[SOGGA] VWP2 (space group No. 164): volume = 13.4 Å³ per atom
[MACE-MPA-0 (machine-learned potential)] In4Al3As2Sb5 (space group No. 160) (remark: without LO-TO splitting): highest zone-center phonon = 309 cm⁻¹
[PBEsol] InGaSb2 (space group No. 156): shear modulus (Hill average) = 23.33 GPa, Young's modulus (Hill average) = 59.91 GPa, elastic constant C11 = 81.76 GPa, elastic constant C12 = 29.18 GPa, elastic constant C13 = 26.29 GPa, elastic constant C33 = 88.71 GPa
[r2SCAN] HgZn4SeTe4 (space group Cm), -0.75% biaxial strain in the (001) plane: calculated smallest direct gap = 0.921 eV
[PBEsol] PtNi2Pb (space group No. 119): density of states within about 0.2 eV of the Fermi level = 0.791 states/eV per atom, mean Fermi velocity = 3.582 10⁵ m/s, shear modulus (Hill average) = 39.73 GPa, Young's modulus (Hill average) = 111.1 GPa, elastic constant C11 = 213.0 GPa, elastic constant C12 = 163.2 GPa
[MACE-MPA-0 (machine-learned potential)] LaAg2Al2 (space group No. 139): lowest optical phonon at the zone centre (negative if imaginary) = 64.91 cm⁻¹
[rVV10] Bi4As2Se3 (space group P-3m1), -3% uniaxial strain along [1-100] (remark: without LO-TO splitting): highest zone-center phonon = 167 cm⁻¹
[HSE06] In3AlAsSb3 (space group Cm): hole mass (harmonic mean over directions) = 0.088 m_e
[PBEsol] CaSiSeO6 (space group No. 149): lowest optical phonon at the zone centre (negative if imaginary) = 188.8 cm⁻¹, mean electronic relative permittivity = 3.594, long-wavelength refractive index (mean over directions) = 1.896, birefringence (extraordinary less ordinary index) = -0.190
[PET-OMat-S (machine-learned potential)] Y3S2 (space group R-3m): formation energy = -1.63 eV per atom
[PBEsol+DMFT] NbRh3 (space group Pm-3m): largest lasting moment of a d shell in the paramagnet = 0.033 μB, largest instantaneous moment of a d shell = 1.704 μB, mass enhancement of the quasiparticles = 1.149
[PBEsol] Cd3In2O6 (space group No. 160): elastic constant C44 = 21.48 GPa, Poisson's ratio (Hill average) = 0.408, longitudinal speed of sound in a polycrystal = 4.868 km/s, transverse speed of sound in a polycrystal = 1.921 km/s, elastic Debye temperature = 263.6 K